Formula  Space group  System  Method  Result
Li8SnGeO8  Amm2, No. 38  +3% shear strain between [010] and [001]  DFT-r2SCAN  electron effective mass m* 0.61 m₀
NiBiNO  P4/nmm  at 12 GPa  r²SCAN-L  V/N 12.4 Å³ per atom
Pb2Sn2S3Te  Pmm2  -2.4% uniaxial strain along [100]  DFT-r2SCAN  ΔE vs. the undeformed cell 2.925 meV/atom; uniaxial tensile stress (negative in compression) -1.360 GPa
Ru3Pd3Al5Sn  Cmm2, No. 35  +1% biaxial strain in the (001) plane  TASK  calculated band-gap energy 0.00 eV
In2NP  P3m1, No. 156  -  DFT-PBEsol  ΔEf 0.04 eV atom⁻¹
SmIr3B  Pm-3m, No. 221  -  WC  total magnetic moment per atom 1.01 μB per atom
Zn6SSe2Te3  Amm2  -  DFT-HSE06  V/N 25.4 Å³ per atom
ZrPtSn2S8  C2/m, No. 12  -  DFT-r2SCAN  ρ_calc 4.716 g/cm³; mean nearest-neighbour distance 2.474 Å; lattice parameter a 12.51 Å; lattice parameter b 7.390 Å; lattice parameter c 7.130 Å; angle between the a and c axes of the conventional cell 123.5 °